r2SCAN predicts that the point defect Ru_Fe in VFeIrPt intermetallic in Pmmm, No. 47 (site fraction 1/8) (remark: doubtful) has a D(E) averaged from about 0.4 eV below to about 0.4 eV above EF of 0.585 states/eV per atom, a degree of spin polarisation around EF of -52.32 %, a M_tot per cell of 13.18 Bohr magnetons and a maximum site-projected spin moment of 3.166 Bohr magnetons.
r2SCAN gives VFeCoGa intermetallic in F-43m, No. 216 (remark: doubtful) a D(E) averaged from about 0.4 eV below to about 0.4 eV above EF of 0.685 states/eV per atom, a degree of spin polarisation around EF of 34.10 % and a maximum site-projected spin moment of 1.153 Bohr magnetons.
PBEsol predicts that TiPdZn2 intermetallic in F-43m, No. 216 has a D(E) averaged from about 0.2 eV below to about 0.2 eV above EF of 0.492 states/eV per atom, a mean Fermi velocity ⟨vF⟩ of 3.109 10⁵ m/s, a Voigt–Reuss–Hill shear modulus of 36.49 GPa, a polycrystalline Young's modulus (Hill) of 101.1 GPa, a single-crystal elastic constant C11 of 156.9 GPa and a single-crystal elastic constant C12 of 141.0 GPa.
vdW-DF3-opt2 gives CsRbSrSn2S4 in Cm, No. 8 (remark: doubtful: it includes the strain energy of another functional's geometry) an energy of mixing ΔE_mix (reference states: Cs2SrSn2S4 and Rb2SrSn2S4, both in space group C2/m) of 2.173 meV atom⁻¹.
PBEsol gives the (100) surface of NiAu5 in C2/m (8.7 Å film) a specific surface energy of 1.2 J/m^2.
SevenNet-l3i5 (machine-learned potential) predicts that the point defect Bi_Zr (4-fold site) in zirconium titanium oxide Zr3TiO8 in Fmm2, No. 42 (site fraction 1/6) has a ΔE_sub of 7.3 eV.
MACE-MPA-0 (machine-learned potential) predicts that the (11-20) surface of SrYZn2Ga2 in P-3m1 (6.7 Å film) has a specific surface energy of 1.0 J/m^2.
HSE06 predicts that the (111) surface of UIr3 in Pm-3m (4.6 Å film) has a D(E) averaged from about 0.2 eV below to about 0.2 eV above EF of 1.064 states/eV per atom.
PBEsol predicts that the (010) surface of CdHg2STe2 in Cmc21 (7.7 Å film) has a specific surface energy of 0.2 J/m^2.
WC predicts that ScCoSn4 intermetallic in Fmmm, No. 69 has a D(E) averaged from about 0.4 eV below to about 0.4 eV above EF of 0.541 states/eV per atom.
r2SCAN predicts that a (001)-oriented surface of CoNi2 intermetallic in I4_1/amd, No. 141 (thickness t = 5.2 Å) has a specific surface energy of 2.5 J/m^2.
optPBE-vdW gives Ba7Al13 intermetallic in P-3m1, No. 164 a D(E) averaged from about 0.4 eV below to about 0.4 eV above EF of 0.485 states/eV per atom.
r2SCAN gives TiRh3 intermetallic in P6_3/mmc, No. 194 a D(E) averaged from about 0.2 eV below to about 0.2 eV above EF of 0.782 states/eV per atom.
rVV10 predicts that the point defect Hg_Ga (site 3 of 5) in In3Ga5TeSe7 in P3m1, No. 156 (site fraction 1/15) (remark: doubtful) has a M_tot per cell of 0.117 Bohr magnetons and a maximum site-projected spin moment of 0.030 Bohr magnetons.
rMS-RPBEl gives NdRh2B2C in I4/mmm, No. 139 a D(E) averaged from about 0.2 eV below to about 0.2 eV above EF of 0.531 states/eV per atom, a degree of spin polarisation around EF of 43.13 % and a maximum site-projected spin moment of 2.695 Bohr magnetons.
HSE06 predicts that the neutral point defect V_Ac in LiAcSbH in P3m1, No. 156 (periodic cell with 32 atoms) has a calculated largest energy gap near the Fermi level of 1.431 eV, a calculated occupied-unoccupied gap of 0.000 eV, a M_tot per cell of 0.997 Bohr magnetons and a maximum site-projected spin moment of 0.283 Bohr magnetons.